Computed values

With CCSD(T) with measured sublimation enthalpies, we obtain for the net reaction Rh(CH₂CHCH₂)₃ (gas) + 17/2 O₃ (gas) ⟶ Rh (solid) + 9 CO₂ (gas) + 15/2 H₂O (gas) a reaction enthalpy at 298 K of -71.08 eV.
With r²SCAN, we obtain for the O–B complex (O_C–B_Si) in 3C-SiC (#216) (3C polytype, charge +1, C3v symmetry, local vibrational mode: the only one, mostly of atoms other than the defect's B and O, 2-fold degenerate, in a phonon gap) a mode KE fraction on one C at 1.64 Å from defect B (max. of 3 values) of 0.20, a kinetic energy fraction of the mode localized on the 2nd largest contributor of the 3 C neighbors at 1.64 Å from the defect B of 0.20, a fraction of the mode's kinetic energy on a C atom 1.64 Å from the defect's B atom (3rd largest fraction among 3 such atoms) of 0.20 and a proportion of the vibrational mode's kinetic energy localised on the boron of the defect of 0.05.
Calculations on a Zn atom (bonded to 4 O; 2.37 Å from the defect) at interstitial H (charge -1; as H on metal; nearest metals Zn at 1.7 Å, Zn at 2.0 Å, Zn at 2.4 Å, Zn at 2.5 Å and Zn at 2.9 Å) in gallium zinc oxide (amorphous, 1 Ga per 5 Zn) with HSE06 on r2SCAN geometries (remark: such values missed their lab check; a learned potential made the glass; usually not the lowest form at this charge; the sign means little, as η is near 1) yield a ⁶⁷Zn NMR quadrupolar coupling parameter C_Q of -23.1 MHz.
Calculations on Ge(111), with one H on each top Ge atom, after replacing 7.2 H per nm² by Br (1.25 nm² cell) with RPBE//r2SCAN+rVV10 (remark: r2SCAN+rVV10 missed its lab check on level shifts) yield a vacuum level shift relative to the unmodified surface, referenced to the electrostatic potential deep in the slab of 1.15 eV.